Calculated properties

1. GaAl3PSb3 [#6]: DFT (PBEsol) (remark: doubtful) hole effective mass (harmonic mean over directions) 0.309 mₑ
2. VCoGe [#216]: mTASK hole effective mass (harmonic mean over directions) 1.302 mₑ
3. ScBiSe3 [#11]: optB88-vdW hole effective mass (harmonic mean over directions) 0.517 mₑ
4. PdZnF4 [#82]: DFT (PBEsol) (remark: doubtful) hole effective mass (harmonic mean over directions) 4.466 mₑ
5. Na3LiCu4S4 [C2/m]: DFT (PBEsol) hole effective mass (harmonic mean over directions) 0.206 mₑ, G_VRH 25.50 GPa, modulus of elasticity (Hill average) 66.00 GPa, highest Γ-point phonon frequency of the simulation cell 351.5 1/cm, enthalpy of mixing ΔH_mix from the P63/mmc end members NaCuS and LiCuS 9.055 meV atom⁻¹, Poisson's ratio (Voigt–Reuss–Hill average) 0.294
6. Ga3BP4 [#8]: r2SCAN meta-GGA hole effective mass (harmonic mean over directions) 0.298 mₑ, G_VRH 68.13 GPa, modulus of elasticity (Hill average) 166.2 GPa, highest Γ-point phonon frequency of the simulation cell 611.1 1/cm, enthalpy of mixing ΔH_mix from the P63mc end members BP and GaP 170.0 meV atom⁻¹, Poisson's ratio (Voigt–Reuss–Hill average) 0.220
7. Hg3Mg3ZnSe7 [R3]: DFT (PBEsol) hole effective mass (harmonic mean over directions) 0.222 mₑ, G_VRH 15.91 GPa, modulus of elasticity (Hill average) 43.24 GPa, C11 77.28 GPa, C12 40.46 GPa, C13 35.23 GPa
8. CsK2Nb3O9 [P3m1]: r2SCAN meta-GGA (remark: doubtful) hole effective mass (harmonic mean over directions) 1.809 mₑ